Computed values

AM05 predicts that CoNiAuAgSn4 (space group Cm, #8) (remark: doubtful: it includes the strain energy of another functional's geometry) has a mixing energy relative to Ni2AuAgSn4 and Co2AuAgSn4 in the C2/m structure of 1.718 meV per atom.